Calculated properties

At the r²SCAN ΔSCF on r²SCAN+rVV10 geometries level, a C atom (bonded to 2 H and C, and to O of the surface) of intact adsorbed C2H4 on bare (001) surface of monoclinic HfO$_{2}$ (0.95 nm⁻² coverage) (remark: its lab check passed, but had no case like this; the surface is metastable, as it has a lower form; a bond of the surface opens) shows a C 1s core ionization energy (relative to the vacuum level of the surface with no adsorbate, calibrated using one experimental peak) of 291.43 eV.
According to HSE06 ΔSCF on r²SCAN+rVV10 geometries, a C atom (bonded to O and Co, and to O of the surface) of intact adsorbed dicobalt hexacarbonyl tert-butylacetylene on pristine α-Al$_{2}$O$_{3}$(0001) (0.73 nm⁻² coverage) (remark: its lab check passed, but had no case like this; a bond of the surface opens; less sure, as electrons probably drifted into a level that the hole pulls down) has a C 1s core ionization energy (relative to the vacuum level of the surface with no adsorbate, calibrated using one experimental peak) of 293.60 eV.
According to PBEsol ΔSCF on r²SCAN+rVV10 geometries, a C atom (in a molecule with no bond to the surface; bonded to H and 2 C; one of 5 alike) of intact adsorbed PhSH on Ru(0001) with 1 ML of H in fcc sites (0.99 nm⁻² coverage) (remark: its lab check passed, but had no case like this; a charge-transfer final state, so the main line may lie higher) has a C 1s binding energy (referenced to the Fermi level, calibrated to one measured line) of 284.27 eV.
According to r²SCAN ΔSCF on r²SCAN+rVV10 geometries, a C atom (in C7H9O3Ru; bonded to 3 H and C) of the adsorbed product of the step O-Ru(EtCp)* + O3 → O-Ru(EtCpO3)* (earlier: Ru(EtCp)(dmpd) binds at O-H and loses dmpd as Hdmpd; dmpd = 2,4-dimethylpentadienyl) on (101) face of alpha-cristobalite SiO$_{2}$ carrying 4.9 hydroxyls per square nanometre as single silanols (0.61 nm⁻² coverage) (remark: its lab check passed, but had no case like this; the product may have lower forms) has a C 1s core ionization energy (relative to the vacuum level of the surface with no adsorbate, calibrated using one experimental peak) of 289.91 eV.